1. Na3TeH (Pm-3m): HSE06 shear modulus (Hill average) 19.28 GPa, Young's modulus (Hill average) 46.23 GPa, elastic constant C11 49.77 GPa, elastic constant C12 13.49 GPa, elastic constant C44 20.08 GPa, Poisson's ratio (Hill average) 0.199
2. ordered Cs1.5Rb0.5CdPb (Pm, No. 6), neutral antisite lead on the cadmium sublattice, 32-atom supercell, elemental reference states: HSE06 (remark: doubtful: it includes the strain energy of another functional's geometry) formation energy 0.4 eV
3. V2O3 (100) surface (C2/m, No. 12), 9.9 Å thick: HSE06 density of states within about 0.2 eV of the Fermi level 0.184 states/eV per atom
4. CaMnIn4Se8 (R3m, No. 160): PBEsol spin polarisation near the Fermi level 48.96 %, largest spin moment on one atom 4.162 μB
5. Mg3SiS (Imma, No. 74): PBEsol density of states within about 0.4 eV of the Fermi level 0.193 states/eV per atom
6. CoPt3Al4 (R3): PET-OMat-S (machine-learned potential) shear modulus (Hill average) 74.59 GPa, Young's modulus (Hill average) 196.0 GPa, highest zone-centre vibration of the computed cell 359.8 cm⁻¹, energy of mixing from PtAl and CoAl in the P213 structure -0.955 meV/atom, Poisson's ratio (Hill average) 0.314, longitudinal speed of sound in a polycrystal 5.001 km/s
7. Ni (Fm-3m), (110) surface, 6.1 Å film: r2SCAN work function 4.5 eV; vs measured: work function 5.04 eV (fcc, single crystal, (110) face, photoemission)
8. Au3AgCu2 (110) surface (P4/mmm, No. 123), 8.0 Å thick: HSE06 (remark: doubtful) work function 4.7 eV
9. BaSc4Al5 (P4/mmm): rev-vdW-DF2 (remark: doubtful: it includes the strain energy of another functional's geometry) formation energy -0.4 eV per atom
10. IrGaS (Pmn2_1, No. 31), neutral antisite sulfur on the iridium sublattice, calculated in a cell of 24 atoms: r2SCAN largest shift of a host atom 0.254 Å
11. Li2ZnGeO4 (010) surface (Pmn2_1, No. 31), 11.0 Å thick: HSE06 electron affinity 2.2 eV
12. InGa5TeSe5, neutral antisite indium on the gallium sublattice (site 1 of 5) in a sheet, calculated in a cell of 36 atoms: LDA ionization energy 5.6 eV
13. Sc4Pt2CuZn, (11-20) slab, approximately 9 Å thick, {110} in cubic notation, with iron replacing the outermost copper: WC work function 3.1 eV
14. CaRu4Sn6 (I-42m), (001) surface, 4.9 Å film: HSE06 work function 4.5 eV
15. Ag2CdSnS3Se (Cm, No. 8), chlorine substituting for sulfur (site 1 of 2), doped with 16.7% chlorine: r2SCAN lattice constant a 8.427 Å, lattice constant b 8.090 Å, lattice constant c 7.486 Å, mean distance from the doped site to its 4 nearest neighbours 2.795 Å, change in volume per atom 2.858 %
16. WMoSSe3 (P21/m), sheet, 1 layer: HSE06+D3 mean distance to the nearest neighbour 2.447 Å, height between the outermost atoms 3.367 Å, lattice constant a 3.237 Å, lattice constant b 5.600 Å
17. Ti2VAu (P4/mmm), Ni substituting for Au, 1 in 8: r2SCAN+rVV10 substitution energy 0.6 eV
18. Pb4SnSSe4 (11-20) surface (R3m, No. 160), 8.5 Å thick: rev-vdW-DF2 electron affinity 3.7 eV
19. Hf5In (P-62m), (10-10) surface, 18.8 Å film: HSE12 density of states within about 0.2 eV of the Fermi level 0.473 states/eV per atom
20. CrRuIrGa (110) surface (F-43m, No. 216), 6.3 Å thick: BEEF-vdW (remark: not the ground state; doubtful: it includes the strain energy of another functional's geometry) surface energy 2.2 J/m²
21. SrNi2Zn3 (Cmcm): PBEsol density of states within about 0.4 eV of the Fermi level 0.526 states/eV per atom
22. Zr5FePt2 (Pbam, No. 55): PET-OMat-S (machine-learned potential) formation energy -0.6 eV per atom
23. IrAsTe (P213), neutral Ir-on-As antisite, 48-atom cell, from the pure elements: PBEsol formation energy 3.0 eV
24. eta-carbide-type Ti4Cu2O, zinc substituting for copper, 1 out of 8: PBEsol+DMFT largest lasting moment of a d shell in the paramagnet 0.459 μB, largest instantaneous moment of a d shell 1.696 μB
25. GeSe, Al substituting for Ge in a sheet, 3.7% Al: r2SCAN (remark: doubtful) electron affinity 3.4 eV
26. RbHg2AlTe4 (I222, No. 23): DD-RSH-CAM calculated band gap 2.2 eV
27. TiCu3Zn4 (P4/mmm): HSE06 density of states within about 0.4 eV of the Fermi level 0.393 states/eV per atom
28. BaNi2Ge (R-3m, No. 166): r2SCAN+rVV10 formation energy -0.4 eV per atom
29. VIr2Zn (110) surface (P4/mmm, No. 123), 9.9 Å thick: PBEsol density of states within about 0.2 eV of the Fermi level 0.625 states/eV per atom
30. Ga6P5Sb (Cm), (010) surface, 11.7 Å film: r2SCAN surface energy 0.9 J/m²
31. vacancy-ordered double perovskite K2TiCl6, neutral chlorine vacancy defect, calculated in a cell of 36 atoms: HSE06 calculated widest gap near the Fermi level 2.065 eV, calculated gap between filled and empty levels 0.522 eV, net spin moment of the cell 1 μB, largest spin moment on one atom 0.806 μB
32. Ti5O9 (P-1, No. 2), indium substituting for titanium (site 1 of 6), 1 out of 10: HSE06 (remark: doubtful: it includes the strain energy of another functional's geometry) substitution energy 4.0 eV